[r2SCAN meta-GGA] hafnium diboride [P6/mmm], diffusion of interstitial Rh: magnetic moment of the rhodium atom in the minimum-energy configuration = 0 Bohr magnetons, ΔV_rel (ground state) = 28.5 Å3, closest Rh-B contact in the lowest-energy structure = 2.02 Å, closest Rh-Hf contact in the lowest-energy structure = 2.62 Å